[Ta(C6H5O)(OH)4(H2O)]⁰(aq) (octahedral, singlet, ligand bound by 1 phenolic O; ligand, in any protonation state: phenolate) was studied in B3LYP-D4/C-PCM with no outer waters, where its bond length from Ta to the ligand's phenolic O equals 1.990 Å, its shortest bond length from Ta to hydroxide equals 1.927 Å, its longest bond length from Ta to hydroxide equals 1.967 Å and its bond length from Ta to water equals 2.320 Å.
the formation of PtH(CH3O)Cl2(CO)2 from PtCl2(CO)2 and CH3OH by gas-phase oxidative addition was studied in ωB97X-D3(BJ), where its activation entropy at 298 K and 1 bar (from separated reactants, singlet path) equals -159.3 J/(mol K) and its zero-point contribution to the activation enthalpy (from separated reactants, singlet path) equals -7.1 kJ/mol.
Within r2SCAN+rVV10, the CsCl-type NiAl(110) / one sheet of h-BN / CsCl-type NiAl(110) junction (listed from the bottom up, matched at 9:20:9 surface cells, strained by up to 1.6%, each crystal's close-packed rows turned from the last one's by 14° then 14°, taking the sheet's zigzag rows) (remark: an idealized interface; a lower structure may exist) is found to have a net Bader charge per area of the lower NiAl of 0.1 e/nm², a net Bader charge per area of the h-BN of -0.3 e/nm² and a net Bader charge per area of the upper NiAl of 0.1 e/nm².
A Ga atom (bonded to 4 O; 2.90 Å from the defect) at an O vacancy (charge 0; the missing O was bonded to 2 In and 1 Ga; nearest metals In at 1.5 Å, In at 2.0 Å, Ga at 2.9 Å, Ga at 3.2 Å and In at 3.2 Å) in amorphous InGaZnO4 of low density (5.53 g/cm³) was studied in r2SCAN meta-GGA (remark: such values missed their lab check; a learned potential made the glass), where its quadrupole coupling C_Q of ⁷¹Ga equals 14.4 MHz and its field-gradient asymmetry η equals 0.40.